Computed values

Task: estimate the PBE+D3(BJ) result for a sheet of α-As2Te3 (C2/m) (2 layers).
Answer: electron affinity 4.16 eV

Task: estimate the DFT-PBEsol result for a (010) slab of AsGaIn2N2 (No. 44) (5.6 Å film).
Answer: work function 4.38 eV